| formula | symmetry | case | theory | result |
|---|---|---|---|---|
| NiRhAs | P4mm | interstitial H | r2SCAN meta-GGA | Eb of one added H atom -0.01 eV; change in cell volume induced by one extra hydrogen atom 3.5 Å3; total magnetic moment of the cell with one extra H atom relative to the pristine cell -0.86 Bohr magnetons |
| layered perovskite Li2SrTa2O7 | No. 63 | - | r2SCAN for the defects, against the other code's G0W0 band edges | p-type doping limit above the G0W0 VBM 2.21 eV; n-type doping limit below the G0W0 CBM -0.59 eV |